Simulation summary

gas-phase reaction Al(N(CH3)2)(CH3)2 → Al(CH3N)(CH3)2 + CH3 by RPBE//PBE0-D3(BJ) (remark: not checked against measurements) -> reaction enthalpy Δ_rH at T = 298 K 312.5 kJ mol⁻¹
non-crystalline Zn2SiO4, reaction Zn-O + H2O → Zn-OH + H-O of one molecule with one Zn-O bond, at one 2.07 Å bond picked as typical, with the attacked Zn bonded to 5 O, and the leaving O to 1 Si and 3 Zn at angles of 96°, 117° and 121° to the bond, with the molecule beside it, before it reacts by r²SCAN+rVV10 (remark: a learned potential made the glass; other bonds change too) -> Bader charge on the attacked Zn atom 1.36 e, Bader charge of the leaving oxygen -1.49 e, net Bader charge on the reacting molecule's O -1.36 e, QTAIM charge of the transferred H atom 0.65 e
gas-phase bond fission of CHF2CF2CHF2 yielding CHF2CF2CF2 + H, parent molecule: 1,1,2,2,3,3-hexafluoropropane by r²SCAN-D4//ωB97X-D3(BJ) (remark: not checked against measurements) -> D_0 4.10 eV
NH3⁺ + AuCl + 2e⁻ fragmentation channel of gas-phase AuCl(NH3) under electron impact by ωB97M-V//ωB97X-D3(BJ) (remark: not checked against measurements) -> minimum energy thermochemically required for the reaction at 0 K 12.02 eV
electron-induced dipolar dissociation (DD) of an isolated AsCl molecule into As⁺ and Cl⁻ by CCSD(T)//ωB97X-D3(BJ) (remark: not checked against measurements; an atom's spin-orbit lowering may be too small) -> minimum energy thermochemically required for the reaction at 0 K 9.25 eV
the reaction CHNH2* → NH2* + CH* on Co/Si-terminated CoSi(100) by optB88-vdW//rev-vdW-DF2 (remark: not checked against measurements) -> surface reaction energy ΔE, each adsorbate in its own cell -0.44 eV
aqueous-phase rupture of the Si–O linkage in Si(OSiH3)(OH)2-OSiH3, a cluster mimicking SiO2, by OH⁻ in the presence of N(CH3)4⁺, 3 extra explicit H2O, [preassociated etchant] = 1 M, associative mechanism by ωB97M-V/C-PCM//B3LYP-D4 (remark: this method missed its lab check) -> Gibbs free energy of the reactant complex relative to the separated reactants at 25 °C -33.8 kJ mol⁻¹, ΔG‡(TS1) vs. separated reactants (Si–O formation + H transfer, 25 °C) 22.8 kJ mol⁻¹, ΔG_IM relative to the sum of the isolated reactants (adduct intermediate, T = 25 °C) -16.4 kJ mol⁻¹, Gibbs energy at 25 °C of the second transition state, where the silicon–oxygen bond breaks, referenced to infinitely separated reactants 12.9 kJ mol⁻¹, ΔG of the product complex vs. separated reactants (25 °C) -32.0 kJ mol⁻¹
bare C54-TiSi2(001), Hf atom (bonded to 4 I, and to 2 Si and 2 Ti of the surface) of intact adsorbed HfI4, coverage 0.64 per nm² by r²SCAN+rVV10 (remark: the thin slab distorts; the surface is metastable, as it has a lower form) -> min. Hf-I bond distance 2.82 Å, longest Hf–I bond length 3.06 Å, adsorbate–substrate bond distance d(Hf–Si) 2.59 Å, adsorbate–substrate bond distance d(Hf–Ti) 3.23 Å, vertical position with respect to the top non-H surface atom prior to adsorption 2.2 Å
the aqueous equilibrium [Fe(NH2OH)(H2O)5]²⁺ + NH2OH ⇌ [Fe(NH2OH)2(H2O)4]²⁺ + H2O, ligand, in any protonation state: hydroxylamine by r²SCAN-D4/SMD//B3LYP-D4 with no outer waters (remark: the same calculation in ωB97M-V/SMD missed its lab check; the method's mean absolute error on like measurements is 8.8 log units) -> log10 of the stability constant at 25 °C 1.9
(Y, Nb):ZrO2, antipolar orthorhombic Pbca, Y/(all cations) = 12.5%, Nb/(all cations) = 12.5%, fully relaxed, single Zr24Y4Nb4O64 SQS by DFT-r2SCAN (remark: not checked against measurements) -> total energy relative to the ferroelectric orthorhombic phase (Pca21) -5.2 meV per formula unit
a-HfO2 surface, F surface density 6.7 nm⁻², etch step *HfF4 + *O + HF(g) + H2O(g) → *HfF4-F + *O-H + H2O(g) (HF splitting its H-F bond over HfF4 and O, with H2O as the proton's relay), bonded neighbors of one Hf in the initial state: O (1.96, 2.03, 2.03 Å), F (2.16, 2.18, 2.25, 2.43 Å), lateral cell area 1.19 nm² by r²SCAN+rVV10 (remark: not checked against measurements; a barrierless path may exist; a higher saddle may lie on the way; one patch of a glass that a learned potential made; one site of one small amorphous model; other bonds change too; the product isn't quite the equation's; the saddle covers only a later part of the step; the saddle covers only part of the step; the surface is metastable, as it has a lower form) -> reverse activation barrier relative to the adsorbed products 0.30 eV
amorphous In-Ga-Zn-O (In:Ga:Zn = 1:2:1), O atom (bonded to 1 In and 2 Ga; 2.96 Å from the defect) at an O vacancy holding two H (charge 0; as two H on metals; the missing O was bonded to 1 In, 2 Ga and 1 Zn; nearest metals Zn at 1.9 Å, Ga at 2.0 Å, In at 2.2 Å, Ga at 3.0 Å and Ga at 3.2 Å) by HSE06 on r²SCAN geometries (remark: such values missed their lab check; a learned potential made the glass; includes a lasting rearrangement of the glass) -> oxygen-17 quadrupolar coupling C_Q 4.58 MHz
a-InGaZnO4 (low density, 5.53 g/cc), In atom (bonded to 6 O; 2.81 Å from the defect) at interstitial H (charge +1; as a hydroxyl; nearest metals Zn at 2.5 Å, Zn at 2.5 Å, In at 2.8 Å, Zn at 3.4 Å and In at 3.5 Å) by HSE06 on r²SCAN geometries (remark: such values missed their lab check, which had only other elements; a learned potential made the glass; the sign means little, as η is near 1) -> ¹¹⁵In NQCC (C_Q) -254 MHz
gas-phase dissociation TiMe4 → TiMe3 + CH3 by ωB97M-V//ωB97X-D3(BJ) (remark: not checked against measurements) -> D_0 2.60 eV
Mo4 adsorbed on single-layer 1T-PtSe2, best structure from the search, no reaction with the substrate by r²SCAN+rVV10 (remark: this method missed its lab check; rests on an intact structure that is metastable against reacting with the surface; the heaped form may be barely stable, or a saddle) -> energy gain per atom on clustering of isolated adatoms (positive if clustering is favourable) 1.43 eV, energy to remove one atom from the cluster as an isolated adatom 1.94 eV, energy per atom above the bulk-metal reference 2.93 eV, E_bind per atom, free-atom reference (positive = stable) 3.05 eV, energy to split into supported clusters of 2 and 2 atoms 2.82 eV
cluster of 3 Ta atoms on Ru(0001), best structure from the search, no reaction with the substrate by DFT-PBEsol (remark: the same calculation in r2SCAN+rVV10 missed its lab check) -> energy gain per atom on clustering of isolated adatoms (positive if clustering is favourable) -0.08 eV, energy to remove one atom from the cluster as an isolated adatom -0.05 eV, energy per atom above the bulk-metal reference 0.39 eV, E_bind per atom, free-atom reference (positive = stable) 8.55 eV
Mg-substituted polar orthorhombic HfO2 with Mg on 3.12% of cation sites and 1.56% of the O sites vacant to compensate it, -2% biaxial strain relative to the polar phase's (111) plane, lowest-energy orientation for this phase, one Hf31MgO63 SQS cell by HSE06 on r²SCAN+rVV10 geometries (remark: not checked against measurements) -> calculated energy band gap (counting any defect levels) 5.40 eV
amorphous In-Ga-Zn-O (In:Ga:Zn = 3:1:2), O atom (neighbours Zn at 1.96 Å (which has 4 O), Zn at 1.97 Å (4 O), In at 2.21 Å (6 O), Zn at 2.27 Å (5 O); 2.59 Å from the defect) at interstitial H (charge -1; as H on metal; nearest metals Ga at 1.6 Å, Zn at 2.1 Å, In at 3.1 Å, Zn at 3.2 Å and In at 3.3 Å) by LAK on r²SCAN geometries (remark: such values missed their lab check; a learned potential made the glass; usually not the lowest form at this charge; includes a lasting rearrangement of the glass) -> oxygen-17 quadrupolar coupling C_Q -2.62 MHz, quadrupolar asymmetry 0.83
diamond cubic Si (Fd-3m), Pd on Si's site next to interstitial H, charge -1, atom: Si with 3 Si at 2.32 to 2.35 Å and 1 Pd at 2.37 Å, 2.1 Å from the defect by r²SCAN ΔSCF (remark: such values missed their lab check; the ground state's spin is unsure; one k-point can split like atoms by about 0.3 eV; the frozen core may make Si's shifts 10 to 20% too large) -> Si 2p binding energy shift with respect to the pristine bulk -0.77 eV, initial-state Si 2p binding-energy shift with respect to the pristine crystal -0.66 eV, screening contribution to the Si 2p binding-energy shift with respect to the pristine crystal -0.11 eV
Cr(CO)6 adsorbed on the hydroxylated (0001) surface of α-Al2O3, with 15.3 bridging OH groups per nm², intact molecule, surface coverage 0.73 nm^-2 by r²SCAN+rVV10 -> sum of the net atomic Bader charges over the adsorbate -0.01 e, VL shift upon adsorption -0.11 eV
a free-standing (011) film of 8 cation layers cut from monoclinic (P21/c) ZrO2, with 2 H2O taken up on each face per 38 Å² cell by one-shot HSE06 on r²SCAN+rVV10 orbitals and geometries (remark: the same calculation in r2SCAN+rVV10 missed its lab check) -> E_surf (mean of both faces, relative to the crystal and free H2O at 0 K) 0.14 J/m^2, energy of adsorption on the initially bare film, per H2O (negative when energetically favoured) -1.587 eV
O2 on Se's site in free-standing monolayer GaSe by r²SCAN+rVV10 (remark: depends on the cell's size; such values missed their lab check) -> transition level ε(0/-) measured from the VBM 2.63 eV, transition level ε(0/-) measured down from the CBM -0.04 eV, CTL (0/-1) w.r.t. vacuum -3.45 eV, transition level ε(-/2-) measured from the VBM 3.11 eV, transition level ε(-/2-) measured down from the CBM -0.52 eV, CTL (-1/-2) w.r.t. vacuum -2.97 eV
HCl-induced splitting of In(OH)F(H2O)-OIn(OH)2(H2O) (In2O3 model cluster) at its In–O bond under aqueous conditions, with 3 extra waters treated explicitly, 1 mol L⁻¹ preassembled etchant, metal first coordinates the incoming group by ωB97M-V/C-PCM//B3LYP-D4 (remark: this method missed its lab check; includes the metal's uptake of water; the metal may hold too few waters; forms with a further bridge, which can be much lower, were left out) -> Gibbs free energy of the reactant complex relative to the separated reactants at 25 °C -118.8 kJ mol⁻¹, G_rel of the 1st TS (forming In–Cl bond, 25 °C, zero at separated reactants) -71.5 kJ mol⁻¹, G_rel of the intermediate after coordination of a new non-water ligand to the metal and before bond cleavage (25 °C, reference: separated reactants) -145.0 kJ mol⁻¹, Gibbs energy at 25 °C of the second transition state, where the indium–oxygen bond breaks, referenced to infinitely separated reactants -95.7 kJ mol⁻¹, ΔG of the product complex vs. separated reactants (25 °C) -84.5 kJ mol⁻¹
gaseous Pb(OEt)2 by PBE0-D3(BJ) -> smallest Pb-O interatomic distance, central atom to ligand 2.068 Å, maximum centre–ligand Pb–O bond distance 2.091 Å, IAO atomic charge at the Pb center 0.96 e, QTAIM charge on the central Pb 1.24 e
the gas-phase dissociation MgCl(NHtBu) → MgCl + NHtBu by B2GP-PLYP-D3(BJ)//ωB97X-D3(BJ) (remark: not checked against measurements) -> D_0 3.27 eV
interstitial N at the coincidence interface of Al-terminated θ-CuAl2(001) with two sheets of graphene, 1.08 nm² per solute atom, 3:20 coincidence of surface unit cells, 15° in-plane rotation, strain in graphene of 3.5% and -0.4% by RPBE+D4 (remark: not checked against measurements; an idealized interface, with no sites tried inside the graphene) -> ΔE_seg for the preferred segregation site, vs an interstitial site in bulk CuAl2 (<0 = bound) 0.04 eV
α-cristobalite SiO2(101) at a coverage of 4.9 NH2 nm⁻², band of the free N-H stretch of weakly hydrogen-bonded NH2 bonded to Hf and Si (one mode per cell) at the reacting site after the step N-H* + Hf(NEtMe)4 → N-Hf(NEtMe)3* + HNEtMe, in-plane cell area of 1.6 nm² by rev-vdW-DF2 (remark: such values missed their lab check in r2SCAN+rVV10; one of several forms of this termination; the product may have lower forms) -> wave number (harmonic) 3343 cm-1
interstitial O in amorphous In-Ga oxide (In:Ga = 1:1), at a site where it rests at charge 0 as a peroxide ion, with O bonded to In at 2.24 Å, In at 2.39 Å, In at 2.63 Å, and O bonded to In at 2.13 Å, In at 2.17 Å, Ga at 2.34 Å by DFT-r2SCAN (remark: a learned potential made the glass; not checked against measurements, and a related check on crystals missed; a single hole may be bound too weakly; one site in one model; a lower form of another sort isn't counted) -> transition level ε(0/-) measured down from the CBM 0.81 eV, transition level ε(-/2-) measured down from the CBM 1.23 eV, transition level ε(0/-) measured from the VBM 0.67 eV, transition level ε(-/2-) measured from the VBM 0.25 eV
freestanding (100)-oriented monoclinic Hf0.5Zr0.5O2 (P21/c) thin film with a thickness of 6 cation layers, alternating Hf and Zr planes, 1 HCl adsorbed per 27 Å² cell on each surface by HSE06 on r²SCAN+rVV10 geometries (remark: not checked against measurements; sensitive to the arrangement of H; the k-mesh can miss a band edge) -> electron affinity (EA) from the bulk conduction band minimum, higher-vacuum-level face 4.16 eV, electron affinity from the bulk CBM at the surface with the lower vacuum level 4.10 eV
isolated system of one neutral magnesium atom and one neutral antimony atom, lowest-energy state found, with respect to the isolated atoms by scalar-relativistic CCSD(T) (remark: not checked against measurements; less sure, as one determinant describes the pair poorly; the basis may hold a barely bound electron too tightly) -> interatomic potential energy U(r) at r = 0.4 Å 2204.0 eV
adsorbed SiHCl3 on a bare β-Ga2O3 (010) surface, intact molecule, surface coverage 0.73 nm^-2 by r²SCAN+rVV10 (remark: the surface is metastable, as it has a lower form; at best metastable, as a reacted form is lower in r2SCAN+rVV10) -> shortest interfacial Cl-Ga bond, adsorbate Cl to substrate Ga 2.30 Å, shortest interfacial Si-O bond, adsorbate Si to substrate O 1.79 Å, shortest interfacial H-Ga bond, adsorbate H to substrate Ga 1.74 Å, maximum adsorption-induced Si–Cl bond length change 0.279 Å, maximum adsorption-induced Si–H bond length change 0.144 Å
amorphous In-Ga-Zn-O (In:Ga:Zn = 4:2:3), O atom (bonded to 2 In and 2 Zn at 1.98 to 2.22 Å), undefected host, quenched structure no. 4 by DFT-r2SCAN (remark: such values missed their lab check; a learned potential made the glass) -> oxygen-17 quadrupolar coupling C_Q -2.88 MHz, quadrupolar asymmetry 0.62